Computed values

## Ga5N3Se2S in Pmm2
PET-OMAD-S (machine-learned potential) results
V/N: 15.6 Å³ per atom

## Hg2Rb4O in C2/m
GGA-PBEsol results
V/N: 37.6 Å³ per atom

## CdCu2O4 in Fd-3m
r²SCAN results
V/N: 11.4 Å³ per atom

## Al2Ti6P in P-62m
r²SCAN results
V/N: 16.2 Å³ per atom